DFT (r2SCAN) gives Ba₂MgZn₃ (space group No. 63) an elastic stiffness constant C44 of 10.6 GPa, an elastic stiffness constant C55 of 15.1 GPa and an elastic stiffness constant C66 of 11.5 GPa.

DFT (r2SCAN) predicts that recoil-free γ-ray resonance absorption by tin-119 in BaInSn (space group No. 156) has a tin isomer shift referenced to SnO₂ or CaSnO₃ of 2.02 mm/s, an electric quadrupole splitting at the tin nucleus of 0.21 mm/s, a main component V_zz of the EFG tensor at Sn of -2.50 ×10²¹ V/m² and an EFG asymmetry parameter η at the Sn site of 0.00.

DFT (r2SCAN) gives Al₆Cu₄La (space group No. 187) a nearest-neighbour bond length d(Cu–Al) of 2.46 Å and a nearest-neighbour bond length d(La–Al) of 3.20 Å.

DFT (r2SCAN) predicts that InLa₁₂Rh₆ (space group No. 204) has an occupation n_5d per La atom of 2.1, a centre of gravity of the occupied La 5d states with respect to the Fermi energy of -1.65 eV, an occupation n_4f per La atom of 0.2, a centre of gravity of the occupied La 4f states with respect to the Fermi energy of -1.71 eV, an occupation n_4d per Rh atom of 8.3 and a centre of gravity of the occupied Rh 4d states with respect to the Fermi energy of -2.53 eV.